Crystal & Symmetry & Method & Calculated bandgap energy [eV] & experiment \\
\hline
Co2Ge (dicobalt germanide) & Pnma & GGA-PBEsol & 0.00 & Co2Ge (hexagonal, P63/mmc): band gap = 0 eV (metallic, no gap) \\